[r²SCAN] MnP-type PtSi(010) / NaCl-type TaN(111) (7 atomic planes, Ta-terminated) / MnP-type PtSi(010) junction, stacking sequence from the bottom, 1:4:1 surface-cell match, coherency strain at most 2.9%, relative azimuthal rotation of close-packed rows between neighbours 15° then 15° (remark: an idealized interface; a layer is distorted or partly rebuilt): net Bader charge per area of the lower PtSi = -5.2 e/nm², net Bader charge per area of the TaN = 10.3 e/nm², net Bader charge per area of the upper PtSi = -5.2 e/nm²